AlMe2(OiPr) adsorbed on Si(100)-(2×1), with one H on each dimer atom, coverage 0.85 per nm², intact by r2SCAN+rVV10 (remark: at best metastable, as a reacted form is lower in r2SCAN+rVV10) → shortest bond from adsorbate Al to surface H 2.07 Å, largest change in Al-C bond length on adsorption 0.017 Å
AlMe3/Ge(110):H with one H on every top Ge atom, 0.74 intact molecules per nm² by r2SCAN+rVV10 → shortest bond from adsorbate Al to surface H 2.08 Å, largest change in Al-C bond length on adsorption 0.011 Å